Cd2Mn3O8(001) slab (C2/m), outermost layer O, subsurface O and 2 Mn, from the bulk band edges
functional: r2SCAN+U
E_vac − E_VBM: 6.91 eV

wurtzite beryllium telluride(11-20) slab (P6_3mc), outermost layer BeTe, subsurface BeTe, from the bulk band edges
functional: HSE06 hybrid DFT
E_vac − E_VBM: 5.51 eV

Fe2(SO4)3 (R-3), (10-14) surface, ending in O over Fe2O3, from the bulk band edges
functional: r2SCAN+U
E_vac − E_VBM: 8.16 eV

half-Heusler YPdBi (F-43m), (100) surface, ending in YBi over Pd, from the bulk band edges
functional: HSE06 hybrid DFT
E_vac − E_VBM: 3.33 eV